Calculated properties

antifluorite Na2Se in Fm-3m, -3% uniaxial strain along [001]
functional: GW (G₀W₀@PBE)
computed VBM–CBM gap: 3.6 eV

NaCaAs in P4/nmm
functional: DFT-PBEsol
direction-averaged hole mass m_h (harmonic mean): 2.365 m₀